Relaxed structures from a DFT study of an adlayer of SiH on Ir(100)

They can include metastable forms and reference structures, such as a clean host or a free molecule. Learned potentials proposed many of the starting structures, and made any amorphous part.

A slab (H9Ir80Si9), relaxed in rev-vdW-DF2 with the first 48 atoms held:
98
Lattice="10.9144 0 0 0 10.9144 0 0 0 25" pbc="T T F"
Ir 0 0 6
Ir 2.729 0 6
Ir 5.457 0 6
Ir 8.186 0 6
Ir 0 2.729 6
Ir 2.729 2.729 6
Ir 5.457 2.729 6
Ir 8.186 2.729 6
Ir 0 5.457 6
Ir 2.729 5.457 6
Ir 5.457 5.457 6
Ir 8.186 5.457 6
Ir 0 8.186 6
Ir 2.729 8.186 6
Ir 5.457 8.186 6
Ir 8.186 8.186 6
Ir 1.364 1.364 7.929
Ir 4.093 1.364 7.929
Ir 6.822 1.364 7.929
Ir 9.55 1.364 7.929
Ir 1.364 4.093 7.929
Ir 4.093 4.093 7.929
Ir 6.822 4.093 7.929
Ir 9.55 4.093 7.929
Ir 1.364 6.822 7.929
Ir 4.093 6.822 7.929
Ir 6.822 6.822 7.929
Ir 9.55 6.822 7.929
Ir 1.364 9.55 7.929
Ir 4.093 9.55 7.929
Ir 6.822 9.55 7.929
Ir 9.55 9.55 7.929
Ir 0 0 9.859
Ir 2.729 0 9.859
Ir 5.457 0 9.859
Ir 8.186 0 9.859
Ir 0 2.729 9.859
Ir 2.729 2.729 9.859
Ir 5.457 2.729 9.859
Ir 8.186 2.729 9.859
Ir 0 5.457 9.859
Ir 2.729 5.457 9.859
Ir 5.457 5.457 9.859
Ir 8.186 5.457 9.859
Ir 0 8.186 9.859
Ir 2.729 8.186 9.859
Ir 5.457 8.186 9.859
Ir 8.186 8.186 9.859
Ir 1.361 1.377 11.773
Ir 4.094 1.366 11.815
Ir 6.824 1.362 11.752
Ir 9.552 1.363 11.817
Ir 1.356 4.088 11.813
Ir 4.088 4.098 11.792
Ir 6.82 4.091 11.815
Ir 9.561 4.094 11.778
Ir 1.371 6.815 11.791
Ir 4.098 6.829 11.813
Ir 6.809 6.825 11.773
Ir 9.543 6.829 11.807
Ir 4.092 9.539 11.778
Ir 6.823 9.548 11.817
Ir 9.561 9.539 11.767
Ir 1.357 9.558 11.807
Ir 2.724 0.003 13.683
Ir 5.468 0.009 13.695
Ir 5.479 2.706 13.69
Ir 8.177 2.717 13.695
Ir 8.182 5.461 13.683
Ir 10.892 5.488 13.721
Ir 0.011 8.175 13.655
Ir 2.698 8.208 13.721
Ir 8.203 8.193 13.699
Ir 8.192 10.908 13.703
Ir 10.907 10.897 13.699
Ir 2.724 2.71 13.834
Ir 10.89 2.711 13.85
Ir 2.72 5.466 13.797
Ir 5.476 5.461 13.835
Ir 5.475 8.21 13.85
Si 1.351 1.226 15.209
Si 6.841 1.344 15.168
Si 4.226 3.959 15.214
Si 9.414 4.108 15.187
Si 1.321 4.192 15.213
Si 6.96 6.835 15.209
Si 3.994 6.865 15.213
Si 9.566 9.534 15.162
Si 4.078 9.687 15.187
H 1.371 1.21 16.707
H 6.826 1.36 16.667
H 4.163 4.022 16.709
H 1.337 4.147 16.706
H 9.415 4.144 16.685
H 4.039 6.85 16.706
H 6.976 6.815 16.707
H 9.568 9.532 16.661
H 4.042 9.685 16.685

A slab (H9Ir80Si9), relaxed in rev-vdW-DF2 with the first 48 atoms held:
98
Lattice="10.9144 0 0 0 10.9144 0 0 0 25" pbc="T T F"
Ir 0 0 6
Ir 2.729 0 6
Ir 5.457 0 6
Ir 8.186 0 6
Ir 0 2.729 6
Ir 2.729 2.729 6
Ir 5.457 2.729 6
Ir 8.186 2.729 6
Ir 0 5.457 6
Ir 2.729 5.457 6
Ir 5.457 5.457 6
Ir 8.186 5.457 6
Ir 0 8.186 6
Ir 2.729 8.186 6
Ir 5.457 8.186 6
Ir 8.186 8.186 6
Ir 1.364 1.364 7.929
Ir 4.093 1.364 7.929
Ir 6.822 1.364 7.929
Ir 9.55 1.364 7.929
Ir 1.364 4.093 7.929
Ir 4.093 4.093 7.929
Ir 6.822 4.093 7.929
Ir 9.55 4.093 7.929
Ir 1.364 6.822 7.929
Ir 4.093 6.822 7.929
Ir 6.822 6.822 7.929
Ir 9.55 6.822 7.929
Ir 1.364 9.55 7.929
Ir 4.093 9.55 7.929
Ir 6.822 9.55 7.929
Ir 9.55 9.55 7.929
Ir 0 0 9.859
Ir 2.729 0 9.859
Ir 5.457 0 9.859
Ir 8.186 0 9.859
Ir 0 2.729 9.859
Ir 2.729 2.729 9.859
Ir 5.457 2.729 9.859
Ir 8.186 2.729 9.859
Ir 0 5.457 9.859
Ir 2.729 5.457 9.859
Ir 5.457 5.457 9.859
Ir 8.186 5.457 9.859
Ir 0 8.186 9.859
Ir 2.729 8.186 9.859
Ir 5.457 8.186 9.859
Ir 8.186 8.186 9.859
Ir 1.364 1.364 11.744
Ir 4.099 1.364 11.818
Ir 6.821 1.364 11.755
Ir 9.544 1.364 11.818
Ir 1.364 4.081 11.788
Ir 4.092 4.105 11.781
Ir 6.821 4.1 11.82
Ir 9.55 4.105 11.781
Ir 1.364 6.822 11.782
Ir 4.096 6.822 11.831
Ir 6.821 6.822 11.791
Ir 9.547 6.822 11.831
Ir 4.092 9.538 11.781
Ir 6.821 9.543 11.82
Ir 9.55 9.538 11.781
Ir 1.364 9.562 11.788
Ir 0.014 0.011 13.687
Ir 2.715 0.011 13.686
Ir 5.465 0.008 13.701
Ir 8.177 0.008 13.701
Ir 0.014 2.718 13.687
Ir 2.715 2.717 13.686
Ir 5.465 2.721 13.701
Ir 8.177 2.721 13.701
Ir 0.037 5.433 13.719
Ir 2.691 5.433 13.719
Ir 0.037 8.21 13.719
Ir 2.691 8.21 13.718
Ir 5.452 5.436 13.841
Ir 8.191 5.436 13.841
Ir 5.452 8.208 13.841
Ir 8.192 8.207 13.84
Si 1.364 1.364 15.165
Si 6.821 1.364 15.171
Si 4.061 3.953 15.187
Si 9.582 3.954 15.187
Si 3.925 6.822 15.191
Si 9.718 6.821 15.191
Si 4.061 9.69 15.187
Si 9.582 9.689 15.187
Si 6.822 6.822 15.252
H 1.364 1.364 16.664
H 6.821 1.364 16.671
H 4.031 3.972 16.684
H 9.611 3.972 16.685
H 3.988 6.821 16.684
H 6.822 6.821 16.749
H 9.655 6.821 16.684
H 4.031 9.671 16.684
H 9.611 9.67 16.685

A slab (H10Ir80Si10), relaxed in rev-vdW-DF2 with the first 48 atoms held:
100
Lattice="10.9144 0 0 0 10.9144 0 0 0 25" pbc="T T F"
Ir 0 0 6
Ir 2.729 0 6
Ir 5.457 0 6
Ir 8.186 0 6
Ir 0 2.729 6
Ir 2.729 2.729 6
Ir 5.457 2.729 6
Ir 8.186 2.729 6
Ir 0 5.457 6
Ir 2.729 5.457 6
Ir 5.457 5.457 6
Ir 8.186 5.457 6
Ir 0 8.186 6
Ir 2.729 8.186 6
Ir 5.457 8.186 6
Ir 8.186 8.186 6
Ir 1.364 1.364 7.929
Ir 4.093 1.364 7.929
Ir 6.822 1.364 7.929
Ir 9.55 1.364 7.929
Ir 1.364 4.093 7.929
Ir 4.093 4.093 7.929
Ir 6.822 4.093 7.929
Ir 9.55 4.093 7.929
Ir 1.364 6.822 7.929
Ir 4.093 6.822 7.929
Ir 6.822 6.822 7.929
Ir 9.55 6.822 7.929
Ir 1.364 9.55 7.929
Ir 4.093 9.55 7.929
Ir 6.822 9.55 7.929
Ir 9.55 9.55 7.929
Ir 0 0 9.859
Ir 2.729 0 9.859
Ir 5.457 0 9.859
Ir 8.186 0 9.859
Ir 0 2.729 9.859
Ir 2.729 2.729 9.859
Ir 5.457 2.729 9.859
Ir 8.186 2.729 9.859
Ir 0 5.457 9.859
Ir 2.729 5.457 9.859
Ir 5.457 5.457 9.859
Ir 8.186 5.457 9.859
Ir 0 8.186 9.859
Ir 2.729 8.186 9.859
Ir 5.457 8.186 9.859
Ir 8.186 8.186 9.859
Ir 1.364 1.364 11.805
Ir 4.093 1.373 11.766
Ir 6.821 1.364 11.805
Ir 9.55 1.356 11.766
Ir 1.373 4.093 11.766
Ir 4.093 4.093 11.824
Ir 6.813 4.093 11.766
Ir 9.55 4.093 11.814
Ir 1.364 6.821 11.805
Ir 4.093 6.813 11.766
Ir 6.821 6.821 11.805
Ir 9.55 6.83 11.766
Ir 1.356 9.55 11.766
Ir 4.093 9.55 11.813
Ir 6.83 9.55 11.766
Ir 9.55 9.55 11.824
Ir 2.728 0 13.681
Ir 5.457 0 13.681
Ir 0 2.729 13.681
Ir 8.186 2.729 13.681
Ir 0 5.457 13.68
Ir 8.186 5.457 13.681
Ir 2.729 8.186 13.681
Ir 5.457 8.185 13.681
Ir 0.024 0.024 13.83
Ir 8.162 0.023 13.828
Ir 2.705 2.705 13.83
Ir 5.48 2.705 13.828
Ir 2.705 5.481 13.832
Ir 5.481 5.481 13.83
Ir 0.024 8.162 13.832
Ir 8.162 8.162 13.83
Si 4.093 1.223 15.197
Si 9.55 1.506 15.197
Si 1.223 4.093 15.197
Si 4.093 4.094 15.205
Si 6.964 4.093 15.197
Si 9.55 6.681 15.197
Si 4.093 6.962 15.197
Si 1.504 9.55 15.197
Si 6.68 9.55 15.197
Si 9.55 9.55 15.206
H 4.094 1.206 16.696
H 9.55 1.523 16.695
H 1.205 4.093 16.696
H 4.094 4.092 16.698
H 6.98 4.093 16.696
H 9.55 6.662 16.695
H 4.094 6.981 16.696
H 1.524 9.551 16.695
H 6.663 9.55 16.695
H 9.549 9.551 16.698

A slab (H10Ir80Si10), relaxed in rev-vdW-DF2 with the first 48 atoms held:
100
Lattice="10.9144 0 0 0 10.9144 0 0 0 25" pbc="T T F"
Ir 0 0 6
Ir 2.729 0 6
Ir 5.457 0 6
Ir 8.186 0 6
Ir 0 2.729 6
Ir 2.729 2.729 6
Ir 5.457 2.729 6
Ir 8.186 2.729 6
Ir 0 5.457 6
Ir 2.729 5.457 6
Ir 5.457 5.457 6
Ir 8.186 5.457 6
Ir 0 8.186 6
Ir 2.729 8.186 6
Ir 5.457 8.186 6
Ir 8.186 8.186 6
Ir 1.364 1.364 7.929
Ir 4.093 1.364 7.929
Ir 6.822 1.364 7.929
Ir 9.55 1.364 7.929
Ir 1.364 4.093 7.929
Ir 4.093 4.093 7.929
Ir 6.822 4.093 7.929
Ir 9.55 4.093 7.929
Ir 1.364 6.822 7.929
Ir 4.093 6.822 7.929
Ir 6.822 6.822 7.929
Ir 9.55 6.822 7.929
Ir 1.364 9.55 7.929
Ir 4.093 9.55 7.929
Ir 6.822 9.55 7.929
Ir 9.55 9.55 7.929
Ir 0 0 9.859
Ir 2.729 0 9.859
Ir 5.457 0 9.859
Ir 8.186 0 9.859
Ir 0 2.729 9.859
Ir 2.729 2.729 9.859
Ir 5.457 2.729 9.859
Ir 8.186 2.729 9.859
Ir 0 5.457 9.859
Ir 2.729 5.457 9.859
Ir 5.457 5.457 9.859
Ir 8.186 5.457 9.859
Ir 0 8.186 9.859
Ir 2.729 8.186 9.859
Ir 5.457 8.186 9.859
Ir 8.186 8.186 9.859
Ir 4.093 1.364 11.744
Ir 1.364 4.093 11.744
Ir 1.364 1.364 11.808
Ir 6.823 1.363 11.809
Ir 9.551 1.353 11.77
Ir 4.094 4.093 11.808
Ir 6.821 4.104 11.77
Ir 9.549 4.095 11.809
Ir 1.363 6.823 11.809
Ir 4.105 6.821 11.77
Ir 6.823 6.823 11.82
Ir 9.544 6.828 11.79
Ir 4.095 9.549 11.809
Ir 6.828 9.544 11.79
Ir 9.549 9.549 11.82
Ir 1.353 9.551 11.77
Ir 2.742 0.014 13.684
Ir 5.436 0.022 13.683
Ir 0.014 2.742 13.684
Ir 2.729 2.729 13.689
Ir 5.443 2.715 13.684
Ir 8.186 2.729 13.678
Ir 0.022 5.436 13.683
Ir 2.715 5.443 13.684
Ir 2.729 8.186 13.678
Ir 0.035 0.035 13.84
Ir 8.179 0.03 13.83
Ir 5.422 5.422 13.839
Ir 8.192 5.427 13.83
Ir 0.031 8.179 13.83
Ir 5.427 8.192 13.83
Ir 8.186 8.186 13.958
Si 4.075 1.382 15.16
Si 9.566 1.532 15.199
Si 6.806 3.926 15.199
Si 1.382 4.075 15.16
Si 9.704 6.668 15.235
Si 3.926 6.806 15.199
Si 6.778 6.777 15.245
Si 1.532 9.566 15.199
Si 9.594 9.594 15.245
Si 6.668 9.704 15.235
H 4.089 1.369 16.66
H 9.552 1.544 16.698
H 6.819 3.913 16.698
H 1.369 4.089 16.66
H 9.681 6.691 16.733
H 3.913 6.819 16.698
H 6.767 6.767 16.737
H 1.544 9.552 16.698
H 9.604 9.604 16.737
H 6.691 9.681 16.733

A slab (H10Ir80Si10), relaxed in rev-vdW-DF2 with the first 48 atoms held:
100
Lattice="10.9144 0 0 0 10.9144 0 0 0 25" pbc="T T F"
Ir 0 0 6
Ir 2.729 0 6
Ir 5.457 0 6
Ir 8.186 0 6
Ir 0 2.729 6
Ir 2.729 2.729 6
Ir 5.457 2.729 6
Ir 8.186 2.729 6
Ir 0 5.457 6
Ir 2.729 5.457 6
Ir 5.457 5.457 6
Ir 8.186 5.457 6
Ir 0 8.186 6
Ir 2.729 8.186 6
Ir 5.457 8.186 6
Ir 8.186 8.186 6
Ir 1.364 1.364 7.929
Ir 4.093 1.364 7.929
Ir 6.822 1.364 7.929
Ir 9.55 1.364 7.929
Ir 1.364 4.093 7.929
Ir 4.093 4.093 7.929
Ir 6.822 4.093 7.929
Ir 9.55 4.093 7.929
Ir 1.364 6.822 7.929
Ir 4.093 6.822 7.929
Ir 6.822 6.822 7.929
Ir 9.55 6.822 7.929
Ir 1.364 9.55 7.929
Ir 4.093 9.55 7.929
Ir 6.822 9.55 7.929
Ir 9.55 9.55 7.929
Ir 0 0 9.859
Ir 2.729 0 9.859
Ir 5.457 0 9.859
Ir 8.186 0 9.859
Ir 0 2.729 9.859
Ir 2.729 2.729 9.859
Ir 5.457 2.729 9.859
Ir 8.186 2.729 9.859
Ir 0 5.457 9.859
Ir 2.729 5.457 9.859
Ir 5.457 5.457 9.859
Ir 8.186 5.457 9.859
Ir 0 8.186 9.859
Ir 2.729 8.186 9.859
Ir 5.457 8.186 9.859
Ir 8.186 8.186 9.859
Ir 4.093 1.364 11.745
Ir 9.55 1.364 11.745
Ir 1.364 1.364 11.813
Ir 6.821 1.364 11.813
Ir 1.364 4.1 11.768
Ir 4.093 4.096 11.807
Ir 6.822 4.1 11.768
Ir 9.55 4.096 11.807
Ir 1.364 6.822 11.824
Ir 4.093 6.822 11.78
Ir 6.822 6.822 11.824
Ir 9.55 6.822 11.78
Ir 1.364 9.543 11.768
Ir 4.093 9.547 11.807
Ir 6.822 9.543 11.768
Ir 9.55 9.547 11.807
Ir 2.74 0.014 13.687
Ir 5.446 0.014 13.687
Ir 8.197 0.014 13.687
Ir 10.903 0.014 13.687
Ir 2.74 2.715 13.687
Ir 5.446 2.715 13.687
Ir 8.197 2.715 13.687
Ir 10.903 2.715 13.687
Ir 2.74 5.416 13.822
Ir 5.446 5.416 13.821
Ir 8.197 5.416 13.822
Ir 10.903 5.416 13.821
Ir 2.74 8.227 13.822
Ir 5.446 8.227 13.821
Ir 8.197 8.227 13.822
Ir 10.903 8.227 13.821
Si 4.093 1.364 15.162
Si 9.55 1.364 15.162
Si 1.364 3.918 15.199
Si 6.821 3.918 15.199
Si 1.364 6.822 15.189
Si 4.094 6.822 15.228
Si 6.821 6.821 15.189
Si 9.551 6.822 15.228
Si 1.364 9.725 15.199
Si 6.821 9.725 15.199
H 4.093 1.364 16.662
H 9.55 1.364 16.662
H 1.363 3.934 16.698
H 6.82 3.934 16.698
H 1.364 6.822 16.682
H 4.096 6.821 16.724
H 6.821 6.822 16.682
H 9.553 6.821 16.724
H 1.363 9.709 16.698
H 6.82 9.709 16.698

A slab (H10Ir80Si10), relaxed in rev-vdW-DF2 with the first 48 atoms held:
100
Lattice="10.9144 0 0 0 10.9144 0 0 0 25" pbc="T T F"
Ir 0 0 6
Ir 2.729 0 6
Ir 5.457 0 6
Ir 8.186 0 6
Ir 0 2.729 6
Ir 2.729 2.729 6
Ir 5.457 2.729 6
Ir 8.186 2.729 6
Ir 0 5.457 6
Ir 2.729 5.457 6
Ir 5.457 5.457 6
Ir 8.186 5.457 6
Ir 0 8.186 6
Ir 2.729 8.186 6
Ir 5.457 8.186 6
Ir 8.186 8.186 6
Ir 1.364 1.364 7.929
Ir 4.093 1.364 7.929
Ir 6.822 1.364 7.929
Ir 9.55 1.364 7.929
Ir 1.364 4.093 7.929
Ir 4.093 4.093 7.929
Ir 6.822 4.093 7.929
Ir 9.55 4.093 7.929
Ir 1.364 6.822 7.929
Ir 4.093 6.822 7.929
Ir 6.822 6.822 7.929
Ir 9.55 6.822 7.929
Ir 1.364 9.55 7.929
Ir 4.093 9.55 7.929
Ir 6.822 9.55 7.929
Ir 9.55 9.55 7.929
Ir 0 0 9.859
Ir 2.729 0 9.859
Ir 5.457 0 9.859
Ir 8.186 0 9.859
Ir 0 2.729 9.859
Ir 2.729 2.729 9.859
Ir 5.457 2.729 9.859
Ir 8.186 2.729 9.859
Ir 0 5.457 9.859
Ir 2.729 5.457 9.859
Ir 5.457 5.457 9.859
Ir 8.186 5.457 9.859
Ir 0 8.186 9.859
Ir 2.729 8.186 9.859
Ir 5.457 8.186 9.859
Ir 8.186 8.186 9.859
Ir 6.821 9.554 11.742
Ir 1.364 1.353 11.785
Ir 4.091 1.379 11.773
Ir 6.821 1.372 11.81
Ir 9.552 1.379 11.773
Ir 1.364 4.098 11.793
Ir 4.099 4.087 11.811
Ir 6.822 4.091 11.782
Ir 9.544 4.087 11.81
Ir 1.364 6.829 11.792
Ir 4.088 6.817 11.785
Ir 6.821 6.817 11.809
Ir 9.555 6.817 11.785
Ir 1.364 9.534 11.761
Ir 4.095 9.55 11.805
Ir 9.548 9.55 11.805
Ir 0.004 0 13.671
Ir 2.725 0 13.671
Ir 0.034 2.704 13.715
Ir 2.695 2.704 13.715
Ir 5.479 8.209 13.681
Ir 8.164 8.209 13.681
Ir 5.464 10.908 13.687
Ir 8.179 10.908 13.687
Ir 5.456 2.697 13.839
Ir 8.187 2.697 13.839
Ir 0.005 5.462 13.789
Ir 2.724 5.462 13.789
Ir 5.464 5.462 13.82
Ir 8.179 5.462 13.82
Ir 2.736 8.217 13.837
Ir 10.907 8.217 13.836
Si 4.07 1.22 15.182
Si 9.573 1.22 15.182
Si 3.963 4.05 15.202
Si 9.68 4.05 15.202
Si 6.822 4.08 15.246
Si 1.364 6.77 15.223
Si 4.234 6.965 15.212
Si 9.409 6.965 15.212
Si 6.821 9.571 15.161
Si 1.364 9.7 15.202
H 4.037 1.227 16.681
H 9.605 1.227 16.681
H 4.024 4.065 16.696
H 6.821 4.099 16.743
H 9.618 4.065 16.696
H 1.364 6.804 16.718
H 4.179 6.893 16.707
H 9.464 6.893 16.707
H 6.821 9.554 16.661
H 1.363 9.727 16.7

A slab (H12Ir80Si12), relaxed in rev-vdW-DF2 with the first 48 atoms held:
104
Lattice="10.9144 0 0 0 10.9144 0 0 0 25" pbc="T T F"
Ir 0 0 6
Ir 2.729 0 6
Ir 5.457 0 6
Ir 8.186 0 6
Ir 0 2.729 6
Ir 2.729 2.729 6
Ir 5.457 2.729 6
Ir 8.186 2.729 6
Ir 0 5.457 6
Ir 2.729 5.457 6
Ir 5.457 5.457 6
Ir 8.186 5.457 6
Ir 0 8.186 6
Ir 2.729 8.186 6
Ir 5.457 8.186 6
Ir 8.186 8.186 6
Ir 1.364 1.364 7.929
Ir 4.093 1.364 7.929
Ir 6.822 1.364 7.929
Ir 9.55 1.364 7.929
Ir 1.364 4.093 7.929
Ir 4.093 4.093 7.929
Ir 6.822 4.093 7.929
Ir 9.55 4.093 7.929
Ir 1.364 6.822 7.929
Ir 4.093 6.822 7.929
Ir 6.822 6.822 7.929
Ir 9.55 6.822 7.929
Ir 1.364 9.55 7.929
Ir 4.093 9.55 7.929
Ir 6.822 9.55 7.929
Ir 9.55 9.55 7.929
Ir 0 0 9.859
Ir 2.729 0 9.859
Ir 5.457 0 9.859
Ir 8.186 0 9.859
Ir 0 2.729 9.859
Ir 2.729 2.729 9.859
Ir 5.457 2.729 9.859
Ir 8.186 2.729 9.859
Ir 0 5.457 9.859
Ir 2.729 5.457 9.859
Ir 5.457 5.457 9.859
Ir 8.186 5.457 9.859
Ir 0 8.186 9.859
Ir 2.729 8.186 9.859
Ir 5.457 8.186 9.859
Ir 8.186 8.186 9.859
Ir 1.354 1.375 11.767
Ir 4.093 1.364 11.785
Ir 6.832 1.353 11.767
Ir 9.55 1.365 11.791
Ir 1.364 4.093 11.791
Ir 4.082 4.104 11.767
Ir 6.821 4.093 11.785
Ir 9.561 4.082 11.767
Ir 1.375 6.811 11.767
Ir 4.093 6.821 11.791
Ir 6.811 6.832 11.767
Ir 9.55 6.821 11.785
Ir 4.104 9.539 11.767
Ir 1.364 9.55 11.785
Ir 6.822 9.55 11.791
Ir 9.539 9.561 11.767
Ir 2.729 0 13.641
Ir 5.457 2.729 13.641
Ir 8.186 5.457 13.641
Ir 0 8.185 13.642
Ir 5.444 0.013 13.81
Ir 2.742 2.716 13.809
Ir 8.172 2.742 13.808
Ir 5.47 5.444 13.808
Ir 10.901 5.47 13.807
Ir 2.715 8.199 13.808
Ir 8.199 8.172 13.809
Ir 0.013 10.901 13.808
Ir 8.186 0 13.941
Ir 0 2.729 13.944
Ir 2.728 5.457 13.945
Ir 5.457 8.185 13.941
Si 1.516 1.212 15.219
Si 6.669 1.517 15.218
Si 4.245 3.941 15.219
Si 9.399 4.245 15.218
Si 6.973 6.67 15.218
Si 1.213 6.972 15.218
Si 9.702 9.398 15.218
Si 3.941 9.703 15.218
Si 9.55 1.364 15.269
Si 1.365 4.092 15.269
Si 4.093 6.822 15.27
Si 6.821 9.55 15.268
H 1.51 1.218 16.717
H 6.676 1.51 16.717
H 4.24 3.947 16.718
H 9.405 4.24 16.717
H 6.967 6.676 16.717
H 1.218 6.967 16.717
H 9.696 9.405 16.717
H 3.946 9.695 16.717
H 9.549 1.363 16.762
H 1.363 4.093 16.762
H 4.094 6.823 16.762
H 6.822 9.55 16.761

A slab (H12Ir80Si12), relaxed in rev-vdW-DF2 with the first 48 atoms held:
104
Lattice="10.9144 0 0 0 10.9144 0 0 0 25" pbc="T T F"
Ir 0 0 6
Ir 2.729 0 6
Ir 5.457 0 6
Ir 8.186 0 6
Ir 0 2.729 6
Ir 2.729 2.729 6
Ir 5.457 2.729 6
Ir 8.186 2.729 6
Ir 0 5.457 6
Ir 2.729 5.457 6
Ir 5.457 5.457 6
Ir 8.186 5.457 6
Ir 0 8.186 6
Ir 2.729 8.186 6
Ir 5.457 8.186 6
Ir 8.186 8.186 6
Ir 1.364 1.364 7.929
Ir 4.093 1.364 7.929
Ir 6.822 1.364 7.929
Ir 9.55 1.364 7.929
Ir 1.364 4.093 7.929
Ir 4.093 4.093 7.929
Ir 6.822 4.093 7.929
Ir 9.55 4.093 7.929
Ir 1.364 6.822 7.929
Ir 4.093 6.822 7.929
Ir 6.822 6.822 7.929
Ir 9.55 6.822 7.929
Ir 1.364 9.55 7.929
Ir 4.093 9.55 7.929
Ir 6.822 9.55 7.929
Ir 9.55 9.55 7.929
Ir 0 0 9.859
Ir 2.729 0 9.859
Ir 5.457 0 9.859
Ir 8.186 0 9.859
Ir 0 2.729 9.859
Ir 2.729 2.729 9.859
Ir 5.457 2.729 9.859
Ir 8.186 2.729 9.859
Ir 0 5.457 9.859
Ir 2.729 5.457 9.859
Ir 5.457 5.457 9.859
Ir 8.186 5.457 9.859
Ir 0 8.186 9.859
Ir 2.729 8.186 9.859
Ir 5.457 8.186 9.859
Ir 8.186 8.186 9.859
Ir 1.359 1.37 11.778
Ir 4.09 1.361 11.786
Ir 6.833 1.353 11.765
Ir 9.556 1.369 11.778
Ir 1.358 4.088 11.778
Ir 4.082 4.104 11.765
Ir 6.824 4.096 11.786
Ir 9.555 4.087 11.778
Ir 1.367 6.819 11.786
Ir 4.098 6.827 11.778
Ir 6.816 6.826 11.778
Ir 9.539 6.81 11.765
Ir 4.099 9.545 11.778
Ir 6.816 9.544 11.778
Ir 1.375 9.561 11.765
Ir 9.547 9.553 11.786
Ir 5.457 2.729 13.641
Ir 0 8.186 13.641
Ir 2.732 0.003 13.773
Ir 5.461 0.013 13.802
Ir 2.741 2.733 13.802
Ir 8.173 2.724 13.802
Ir 5.453 5.444 13.802
Ir 2.725 5.46 13.773
Ir 8.182 5.454 13.773
Ir 10.91 5.47 13.801
Ir 2.716 8.19 13.801
Ir 8.198 8.181 13.801
Ir 0.004 10.902 13.801
Ir 8.189 10.911 13.773
Ir 0 2.729 13.969
Ir 5.457 8.186 13.969
Si 9.527 1.236 15.243
Si 1.493 1.341 15.243
Si 6.681 1.504 15.196
Si 4.233 3.952 15.196
Si 9.421 4.116 15.243
Si 1.388 4.221 15.243
Si 6.845 6.693 15.243
Si 3.964 6.798 15.243
Si 9.69 6.962 15.196
Si 1.224 9.409 15.196
Si 6.95 9.573 15.243
Si 4.069 9.679 15.243
H 1.45 1.302 16.738
H 9.488 1.278 16.738
H 6.721 1.464 16.693
H 4.193 3.993 16.693
H 1.426 4.179 16.738
H 9.463 4.154 16.738
H 6.883 6.734 16.738
H 4.005 6.759 16.738
H 9.65 6.921 16.693
H 1.263 9.449 16.693
H 4.03 9.636 16.738
H 6.907 9.612 16.738

A slab (H12Ir80Si12), relaxed in rev-vdW-DF2 with the first 48 atoms held:
104
Lattice="10.9144 0 0 0 10.9144 0 0 0 25" pbc="T T F"
Ir 0 0 6
Ir 2.729 0 6
Ir 5.457 0 6
Ir 8.186 0 6
Ir 0 2.729 6
Ir 2.729 2.729 6
Ir 5.457 2.729 6
Ir 8.186 2.729 6
Ir 0 5.457 6
Ir 2.729 5.457 6
Ir 5.457 5.457 6
Ir 8.186 5.457 6
Ir 0 8.186 6
Ir 2.729 8.186 6
Ir 5.457 8.186 6
Ir 8.186 8.186 6
Ir 1.364 1.364 7.929
Ir 4.093 1.364 7.929
Ir 6.822 1.364 7.929
Ir 9.55 1.364 7.929
Ir 1.364 4.093 7.929
Ir 4.093 4.093 7.929
Ir 6.822 4.093 7.929
Ir 9.55 4.093 7.929
Ir 1.364 6.822 7.929
Ir 4.093 6.822 7.929
Ir 6.822 6.822 7.929
Ir 9.55 6.822 7.929
Ir 1.364 9.55 7.929
Ir 4.093 9.55 7.929
Ir 6.822 9.55 7.929
Ir 9.55 9.55 7.929
Ir 0 0 9.859
Ir 2.729 0 9.859
Ir 5.457 0 9.859
Ir 8.186 0 9.859
Ir 0 2.729 9.859
Ir 2.729 2.729 9.859
Ir 5.457 2.729 9.859
Ir 8.186 2.729 9.859
Ir 0 5.457 9.859
Ir 2.729 5.457 9.859
Ir 5.457 5.457 9.859
Ir 8.186 5.457 9.859
Ir 0 8.186 9.859
Ir 2.729 8.186 9.859
Ir 5.457 8.186 9.859
Ir 8.186 8.186 9.859
Ir 4.093 4.11 11.747
Ir 9.55 4.075 11.747
Ir 1.353 1.355 11.769
Ir 4.093 1.357 11.787
Ir 6.833 1.355 11.769
Ir 9.55 1.36 11.796
Ir 1.364 4.093 11.781
Ir 6.822 4.093 11.781
Ir 1.376 6.831 11.769
Ir 4.093 6.826 11.796
Ir 6.81 6.831 11.769
Ir 9.55 6.829 11.787
Ir 4.093 9.545 11.781
Ir 1.364 9.55 11.793
Ir 6.822 9.55 11.793
Ir 9.55 9.555 11.781
Ir 2.74 2.735 13.645
Ir 5.446 2.735 13.645
Ir 8.197 5.451 13.645
Ir 10.903 5.451 13.645
Ir 2.728 0.026 13.798
Ir 5.457 0.026 13.798
Ir 0.015 2.774 13.82
Ir 8.171 2.774 13.82
Ir 2.714 5.412 13.82
Ir 5.472 5.412 13.82
Ir 0 8.16 13.798
Ir 8.186 8.16 13.798
Ir 0.001 0.032 13.938
Ir 8.185 0.032 13.938
Ir 2.728 8.154 13.938
Ir 5.458 8.154 13.938
Si 1.516 1.545 15.222
Si 6.669 1.545 15.222
Si 4.093 3.923 15.183
Si 9.55 4.263 15.183
Si 1.212 6.64 15.222
Si 6.974 6.64 15.222
Si 1.364 9.55 15.245
Si 6.822 9.55 15.245
Si 9.55 1.467 15.265
Si 4.093 6.719 15.265
Si 9.55 9.412 15.251
Si 4.093 9.688 15.251
H 1.519 1.51 16.72
H 6.667 1.511 16.72
H 4.093 3.878 16.683
H 9.55 4.308 16.683
H 1.21 6.675 16.72
H 6.976 6.675 16.72
H 9.55 9.455 16.747
H 1.364 9.55 16.738
H 4.093 9.645 16.747
H 6.821 9.55 16.738
H 9.55 1.477 16.758
H 4.093 6.709 16.758
